Calculated properties

[r²SCAN] PtAl₂ [#225], Ga diffusion by exchange with a vacancy, on the Al sublattice, in a pair with one Al vacancy: QTAIM charge of Ga in the ground-state configuration = 0.53 e, magnetic moment of Ga in the lowest-energy state = 0 μB, ΔV_rel (ground state) = -5.2 Å³, shortest Ga-Pt distance in the lowest-energy state = 2.56 Å, shortest Ga-Al distance in the lowest-energy state = 2.94 Å
[r²SCAN] HfN [#225], one extra Ga atom, N-site kick-out, with the displaced N kept in the cell: Ga Bader charge = -1.02 e, Ga magnetic moment = 0 μB, Ω_rel = 24.2 Å³, shortest gallium-nitrogen distance = 1.84 Å